Calculated properties

formula, space group, theory, Neel temperature [K], magnetic transition temperature (MFA) [K], paramagnetic Curie temperature θp [K], width of the magnon spectrum [meV], fastest spin-wave speed [km/s], lowest spin-wave speed c_min [km/s]
Hf4MnN2, Cmcm, r²SCAN, 327, 441, -269, 170, 87, 35